First-principles data

We ran PBEsol+D3(BJ) on InTlRbCsTe2 (space group Pm) (remark: doubtful: it includes the strain energy of another functional's geometry) and found that its mixing enthalpy with respect to Pm Cs2TlInTe2 and Pm Rb2TlInTe2 is -3.045 meV/atom.